Computed values

1. SrCaNI (space group #187): PET-OMat-S (machine-learned potential) elastic-constant Debye temperature T$_D$ 278.5 K
2. GdLa$_3$O (space group #123): DFT (PBEsol) elastic-constant Debye temperature T$_D$ 232.8 K
3. BaCa$_3$Mg$_4$Bi$_4$H$_4$ (space group #107): DFT (r2SCAN) elastic-constant Debye temperature T$_D$ 240.6 K
4. ordered Si$_{0.5}$Ge$_{0.3}$Sn$_{0.2}$ (space group #8): GFN1-xTB (tight binding) elastic-constant Debye temperature T$_D$ 336.5 K
5. LuSb2O4Cl (space group #123): DFT (r2SCAN) elastic-constant Debye temperature T$_D$ 351.9 K
6. Pt$_5$Zn$_3$ (space group #55): DFT (r2SCAN) elastic-constant Debye temperature T$_D$ 279.7 K
7. EuPtAl2 (space group R-3m): MACE-MPA-0 (machine-learned potential) elastic-constant Debye temperature T$_D$ 247.4 K
8. SrPbTeO6 (space group P312): DFT (PBEsol) elastic-constant Debye temperature T$_D$ 334.5 K
9. KAuH$_3$ (space group #139): DFT (PBEsol) elastic-constant Debye temperature T$_D$ 222.6 K
10. CsMg$_4$PAs$_2$ (space group #123): AM05 elastic-constant Debye temperature T$_D$ 282.9 K
11. CaGeAs$_2$O$_8$ (space group #12): DFT (PBEsol) elastic-constant Debye temperature T$_D$ 477.6 K
12. Hf$_2$C (space group #164), using the Ta$_2$C cell parameters: DFT (PBEsol) elastic-constant Debye temperature T$_D$ 368.6 K